1. amorphous 4:1:1 indium-gallium-zinc oxide, O atom (bonded to 2 In and 1 Ga; 2.87 Å from the defect) at interstitial H (charge +1; as a hydroxyl; nearest metals In at 2.5 Å, In at 2.5 Å, In at 2.8 Å, In at 3.0 Å and In at 3.3 Å): r²SCAN (remark: such values missed their lab check; a learned potential made the glass) ¹⁷O quadrupole coupling constant (C_Q) 4.32 MHz, η (EFG) 0.83
2. clean AlN(10-10), N atom (in H7NSi3; bonded to 3 Si) of reacted trisilylamine (split into H7NSi3 (on N) and 2 × H (on Al)), 1.08 nm⁻² coverage: r2SCAN ΔSCF on r2SCAN+rVV10 geometries (remark: not checked against measurements; other products may be lower) N 1s BE shift from N with 3 bonded Si neighbors in SiH3(NSi2H6) vapor -0.86 eV, initial-state contribution to the nitrogen 1s chemical shift from nitrogen with 3 bonded silicon neighbours in SiH3(NSi2H6) vapour 0.49 eV, final-state contribution to the N 1s core-level shift relative to N bonded to 3 Si in gas-phase SiH3(NSi2H6) -1.35 eV
3. monoclinic HfO2 [P21/c], C on O's site next to Si on Hf's site, charge -1, spin 1/2, on the O site with 4 Hf at a mean 2.20 Å, about C1 symmetry, nucleus: Si with 3 O at 1.66 to 1.74 Å and 1 C at 1.85 Å, part of the defect, 1.85 Å from the atom with the most spin: PBEsol on HSE06 geometries (remark: this charge is never the stable one; the isotropic part lacks core polarization) ²⁹Si isotropic hyperfine coupling constant 42.8 MHz, ²⁹Si anisotropic HFCC A_aniso (A∥ = A_iso + 2A_aniso) -1.41 MHz
4. clean NiAl(110) surface, ordered monolayer of the carboxylic acid C12H24O3 (R-COOH → RCOO* + ½ H2, R = 11-hydroxyundecyl), 3.46 molecules per square nanometre, with 2 in the computational cell: optB88-vdW on rev-vdW-DF2 geometries (remark: not checked against measurements; noisy by about 0.05 eV) WF of the uncoated surface 4.88 eV
5. aqueous-phase Si–N bond cleavage of Si(SiH3)3–NHSiH3 (Si-rich nitride cluster) by HF2⁻ ion, with 3 extra explicit water molecules and 1 M etchant, via an associative route: PBE0-D3(BJ)/SMD//B3LYP-D4 (remark: this method missed its lab check; no saddle was found, so a constrained structure stands in for it) ΔG‡(TS2) with respect to the separated reactants for Si–N bond scission at 25 °C 20.8 kJ mol⁻¹
6. non-crystalline ZnSnO3, reaction Zn-O + HCl → Zn-Cl + H-O of one molecule with one Zn-O bond, average of 2 typical bonds: r2SCAN on r2SCAN+rVV10 geometries (remark: the same calculation in r2SCAN+rVV10 missed its lab check on reaction energies; a learned potential made the glass; the search is unsure in glasses with a metal; many such bonds gave no path; at some sites the attacked bond doesn't fully break; at some sites the energy may include a settling of the glass) ΔE_rxn (vs. free molecule + empty glass, negative = favourable) 0.92 eV
7. Al substituting for Mo at the tetragonal MoSi2(110)/N-terminated WC-type TaN(0001) coincidence interface, substituting at the most open Mo lattice site, areal density one solute per 0.71 nm², 4:9 cell matching, rotation angle 0.1°, TaN in-plane strains of 2.8% and 2.5%: r²SCAN (remark: not checked against measurements; an idealized interface, with no sites tried inside the TaN; a lower, rearranged form isn't counted; may not be fully relaxed) ΔE_seg from a substitutional site in bulk MoSi2 (negative = attractive) -2.66 eV
8. Al(Me-amd)I2/Ni₂Al₃(101̄1) (Al-terminated), Me-amd: N,N'-dimethylacetamidinate: RPBE//rev-vdW-DF2 (remark: the same calculation in rev-vdW-DF2 missed its lab check; an adsorbate has partly split; some starts fell apart, so it may be short-lived) adsorption energy (negative values indicate binding) -0.73 eV, reaction energy of formation from solid aluminum and the gases CH4, NH3, HI and H2 1.49 eV